Within ensemble Monte Carlo (on r2SCAN's valleys corrected by HSE06), tetragonal BeB2Se4 (I-4, no. 82) (bands: hse06, direction: slowest, kelvin: 300, field: 100, length: 50) is found to have a maximum electron drift velocity vd,max in the slowest transport direction of 1.14 10⁷ cm/s, a field E at which electron vd reaches 90% of v_peak (slowest direction) of 60 kV/cm, an electron velocity drop (v_peak − vd(2E_peak))/v_peak along the slowest direction of 10 %, a vd (electrons, E = 100 kV/cm, slowest direction) of 1.13 10⁷ cm/s, an electron energy E_avg (slowest direction, 100 kV/cm) of 0.143 eV and an average transient electron velocity across the initial 50 nm at an electric field of 100 kV/cm (slowest direction) of 1.17 10⁷ cm/s.